DFT results

1. La4ZrN5 in I4: DFT-PBEsol net spin moment 0.00 μB per atom
2. wolframite-type ScTaO4: r2SCANh net spin moment 0.00 μB per atom